Calculated properties

Si₀.₅Ge₀.₅(100) with OH on the Si atom and H on the Ge atom of every dimer, alternating sides along the row, band of the skeletal bend at Mo bonded to Cl and three O (one mode per cell) at the reacting site after the step O-H* + MoO2Cl2 → O-MoO2Cl* + HCl, slab model with a cell area of 1.2 nm²
functional: PBEsol
remark: not checked against measurements; one random arrangement of the alloy; the product may have lower forms; rough, from few k-points
in-plane infrared intensity Ix + Iy per cell: 14 km/mol

amorphous In-Ga oxide (In:Ga = 1:5), O atom (neighbours Ga at 1.84 Å (which has 4 O), In at 2.13 Å (5 O), In at 2.18 Å (6 O); 2.51 Å from the defect) at an O vacancy (charge 0; the missing O was bonded to 1 In and 2 Ga; nearest metals Ga at 1.5 Å, Ga at 1.7 Å, In at 2.2 Å, Ga at 3.5 Å and Ga at 3.6 Å), 1 eV broadening, energy scale calibrated to ZnO's measured peak
functional: LAK with a full core hole on r²SCAN geometries
remark: such values missed their lab check; a learned potential made the glass
leading-edge position of the O K-edge XAS at σ_abs = 0.25 Mb: 531.81 eV
normalized first moment of the O K-edge XAS spectrum over 528–548 eV: 538.15 eV
X-ray absorption peak energy Ep (O K edge, 1st of 3 peaks): 533.6 eV
photon energy of O K-edge absorption peak 2 of 3: 535.6 eV
energy of the 3rd of 3 peaks in the O K-edge XAS spectrum: 539.4 eV

Zr_Al in RuAl(110) (Al/Ru-terminated, site depth 4.2 Å)
functional: r²SCAN+rVV10 on rescaled rev-vdW-DF2 geometries
remark: the same calculation in rev-vdW-DF2 missed its lab check on pure metals; the slab may have a lower magnetic state
substitutional formation energy E_form (Zr supplied by solid zirconium, Al removed to solid aluminum): 0.00 eV

amorphous oxide of In and Zn in the atomic ratio 5:1, In atom (bonded to 5 O at 2.08 to 2.18 Å), defect-free, melt-quenched sample 6
functional: r²SCAN with semicore states
remark: such values missed their lab check, which had only other elements; a learned potential made the glass
¹¹⁵In NMR quadrupolar coupling parameter C_Q: 238 MHz

freestanding (100)-oriented film of GeO₂ in the α-PbO₂ structure (Pbcn, 6 cation layers thick), top and bottom surfaces each with 3 H₂O added per 25 Å², Miller indices of the 4.3 × 5.3 × 4.8 Å cell
functional: LDA on r²SCAN+rVV10 geometries
remark: not checked against measurements
ΔE vs. bulk rutile (P42/mnm) + free H₂O at 0 K: -256.1 meV per cation
total energy of the uncleaved crystal relative to that of bulk rutile (space group P42/mnm): 91.3 meV per cation

alpha-quartz SiO2 (space group P3221), C on Si's site next to N on O's site, in its lowest form at each charge
functional: HSE06
remark: not checked against measurements
E_f(strained) − E_f(unstrained) for q = -1 at EF = E_VBM, hydrostatic ΔV/V0 = -1.5%: -80 meV
E_f(strained) − E_f(unstrained) for q = -1 at EF = E_VBM, hydrostatic ΔV/V0 = +1.5%: 77 meV
ΔE_form (-2% biaxial strain, (001) plane, q = -1, EF at VBM): -175 meV
ΔE_form (+2% biaxial strain, (001) plane, q = -1, EF at VBM): 158 meV
change in defect formation energy at -1% strain under uniaxial stress along [100] for charge state -1, most favorable orientation, Fermi level at the VBM: -53 meV
change in defect formation energy at +1% strain under uniaxial stress along [100] for charge state -1, most favorable orientation, Fermi level at the VBM: 7 meV

thermal ALD of Al3Ti on Al-terminated Al3Ti(110) from Ti(CH3)Cl3, then Al(N(CH3)2)3, then H2, doses: 10 Pa for 2 s then 100 Pa for 10 s then 100 Pa for 10 s, with 5 s purges
functional: a mean-field microkinetic model on r²SCAN+rVV10//rev-vdW-DF2 (worse than guessing on published processes)
remark: this model missed its lab check; growth from the precursor alone may be false; the model has no sink for the precursor's carbon, so any that stays limits growth; saturation is unsure, as dense layers rebuild the surface; self-limited growth, off the film's composition, with solid TiC favoured
net growth per cycle (GPC) of Al at 400 °C: 0.91 atoms/nm²
net growth per cycle (GPC) of Ti at 400 °C: 0.77 atoms/nm²

amorphous oxide of In and Zn in the atomic ratio 2:1, O atom (neighbours Zn at 2.04 Å (which has 4 O), In at 2.11 Å (5 O), In at 2.18 Å (6 O)), no defects, quench #4, broadening = 1 eV, energy calibrated to expt. ZnO peak
functional: r²SCAN with a full core hole
remark: such values missed their lab check; a learned potential made the glass
5th peak energy in O K-XANES (of 5 peaks): 544.0 eV

cubic Y2O3 (space group Ia-3), Si on Y's site next to interstitial O, in its lowest form at each charge
functional: DD-r²SCAN
remark: not checked against measurements
minimum principal component of the elastic dipole tensor, charge state +1, Fermi level at the valence band maximum (positive for expansion): -8.1 eV
middle principal elastic dipole moment at charge +1, Fermi level at VBM (sign convention: positive expands the crystal): -3.8 eV
largest principal value of the elastic dipole tensor in charge state +1 with the Fermi level at the VBM (positive for lattice expansion): 0.3 eV

gas-phase electron-impact dissociative ionization e + Cr(CO)₅(PH₃) → Cr(CO)₄(PH₃)⁺ + CO + 2e
functional: PBE0-D3(BJ)//ωB97X-D3(BJ)
remark: not checked against measurements; the double hybrid and the other functionals disagree; a ground state's spin is unsure
thermochemical threshold at 0 K: 9.09 eV

monoclinic hafnium oxide (space group P2₁/c), pair made of Ta replacing Hf and Y replacing Hf, charge +1, spin 1/2, about C1 symmetry, nucleus: O with 2 Hf at 2.14 to 2.15 Å and 1 Y at 2.37 Å, with the most spin
functional: PBEsol on HSE06 geometries
isotropic part of the ¹⁷O hyperfine tensor: -17.6 MHz
¹⁷O anisotropic HFCC A_aniso (A∥ = A_iso + 2A_aniso): -68.2 MHz
¹⁷O quadrupolar coupling constant CQ: -7.62 MHz
spin-up minus spin-down electron count in the atom's Voronoi cell: 0.468 electrons

the reaction SiH2I2* → SiHI2* + H* on Si/Ti-terminated Ti5Si3(0001)
functional: rev-vdW-DF2
remark: this method missed its lab check; the program warned about an electronic state; the barrier may be too low, as DFT didn't follow the whole path; it probably has a faster way to split
transition-state energy relative to the gas-phase reactant: -2.73 eV